Crystal; System; Theory; Remark; O 1s binding energy shift without final-state effects, relative to the O average in the defect-free film [eV]; Initial-state oxygen 1s core-electron binding energy minus that of the same atom without the defect [eV]
InGaZnO4 in the amorphous state; "O atom (bonded to 1 In and 3 Zn; to 2 In and 1 Zn without the defect; 3.42 Å from the defect) at interstitial H (charge -1; as a hydroxyl; nearest metals Ga at 2.5 Å, Zn at 2.7 Å, In at 3.0 Å, In at 3.2 Å and Zn at 3.6 Å)"; r2SCAN meta-GGA; "not checked against measurements; a learned potential made the glass; metals trap two of the electrons, and in HSE06 such forms are almost never as stable as charge +1; includes a lasting rearrangement of the glass; without the cell's charged background, about 0.2 eV higher per unit of positive charge; with the core hole its sign may differ"; -0.28; -0.04